stepped Ir(100) surface with a single Sb adatom at a close-packed step
functional: transition-state theory on r2SCAN+rVV10
remark: this method missed its lab check on barriers
hopping rate per path along the step edge, at its foot, at 25 °C: 15 s⁻¹
hopping rate per path along the step edge, at its foot, at 100 °C: 2800 s⁻¹
hopping rate per path along the step edge, at its foot, at 250 °C: 1.1e+06 s⁻¹
hopping rate per path along the step edge, at its foot, at 400 °C: 3e+07 s⁻¹